Simulation summary

At the HSE06 hybrid DFT level, ordered Al0.5Ga0.5As0.25Sb0.75 (Pmm2) shows an avg. distance from Al to its 4 NNs of 2.617 Å.

According to r2SCAN meta-GGA, In3Al2GaP5Bi (Cm) has an avg. distance from Al to its 4 NNs of 2.462 Å and an avg. distance from Ga to its 4 NNs of 2.496 Å.